Calculated properties

Crystal & Symmetry & Functional & Remark & Mixing enthalpy with respect to F$\bar{4}$3m AlP and F$\bar{4}$3m AlAs [meV/atom] \\
\hline
Al4AsP3 & P-43m & AM05 & doubtful: it includes the strain energy of another functional's geometry & 5.319 \\